First-principles data

r²SCAN run on Hf2V3Cr (space group R-3m) finished: unscreened intraband plasma energy = 3.18 eV, lowest plasmon energy ħω_pl = 19.13 eV, −ε_1/ε_2 at 633 nm = 0.04, solar-weighted absorptance of an optically thick sample = 40 %, light transmittance τ_v of a 10 nm layer = 15 %, width of the photon-energy range with hyperbolic dispersion = 0.00 eV